DFT results

According to DFT (LDA), Li2ClF (P4/mmm) (remark: doubtful: the cell and its end members may not have kept one structure) has an energy of mixing from LiF and LiCl in the Fm-3m structure of 186.4 meV/atom. According to PET-OMAD-S (machine-learned potential), Li4ClF3 (Pm-3m) (remark: doubtful: the cell and its end members may not have kept one structure) has an energy of mixing from LiF and LiCl in the Fm-3m structure of 159.8 meV/atom.